Simulation summary

Formula & Case & Functional & Remark & ⁷¹Ga quadrupolar coupling constant C_Q [MHz] & Asymmetry η_Q of the quadrupole coupling tensor \\
\hline
gallium zinc oxide (amorphous, 5 Ga per 1 Zn) & Ga atom (neighbours O at 1.83, 1.83, 1.87 and 1.90 Å; nearest metal Ga at 2.89 Å; 3.46 Å from the defect) at interstitial H (charge +1; as a hydroxyl; nearest metals Ga at 2.3 Å, Ga at 2.4 Å, Ga at 2.6 Å, Zn at 2.6 Å and Ga at 3.1 Å) & r²SCAN & such values missed their lab check; a learned potential made the glass & 24.0 & 0.52 \\
amorphous Ga2O3 & Ga atom (with a share of the trapped electrons; neighbours O at 1.90, 1.93 and 1.96 Å; nearest metal Ga at 2.43 Å; 1.86 Å from the defect) at an O vacancy holding one H (charge -1; as H on metal; the missing O was bonded to 3 Ga; nearest metals Ga at 1.9 Å, Ga at 1.9 Å, Ga at 2.0 Å, Ga at 2.6 Å and Ga at 3.2 Å) & LAK on r2SCAN geometries & such values missed their lab check; a learned potential made the glass; metals trap two of the electrons & -34.3 & 0.35 \\
indium gallium oxide (amorphous, 1 In per 5 Ga) & Ga atom (bonded to 5 O; 2.74 Å from the defect) at interstitial H (charge +1; as a hydroxyl; nearest metals Ga at 2.3 Å, Ga at 2.5 Å, Ga at 2.7 Å, In at 2.9 Å and In at 3.1 Å) & r²SCAN & such values missed their lab check; a learned potential made the glass & 12.5 & 0.88 \\
In-Ga-Zn oxide (amorphous, 1:4:1 metal atomic ratio) & Ga atom (bonded to 4 O; 2.73 Å from the defect) at an O vacancy holding one H (charge -1; as H on metal; the missing O was bonded to 3 Ga; nearest metals Ga at 1.6 Å, Ga at 1.7 Å, Ga at 2.1 Å, Ga at 3.4 Å and Ga at 3.5 Å) & r²SCAN & such values missed their lab check; a learned potential made the glass; metals trap two of the electrons, and in HSE06 such forms are almost never as stable as charge +1 & 15.1 & 0.66 \\